DFT results

A C(N) center (next to 2 Hf and 4 Zr) in Hf2Zr2N3 [P-1, #2] (1 out of 12) was studied in HISS, where its density of states N(E) averaged over approximately EF ± 0.4 eV equals 0.302 states/eV per atom.